First-principles data

| Crystal | Symmetry | Theory | Energy of formation [eV/atom] |
|---|---|---|---|
| Ba2Ni3 | #164 | GGA-PBE | -0.07 |
| ScNiBC | P4/nmm | r2SCAN+rVV10 | -0.65 |
| Bi4Te3S3 | #6 | GGA-PBE | -0.31 |
| ScTi3TaC5 | #160 | r²SCAN | -0.88 |
| AuInSe2 | #72 | r2SCAN+rVV10 | -0.44 |
| Ca2MnGe2 | #127 | GGA-PBE | -0.38 |
| CsTcH8 | #4 | r²SCAN | -0.10 |
| LiCaRhCl6 | P-31c | r²SCAN | -1.72 |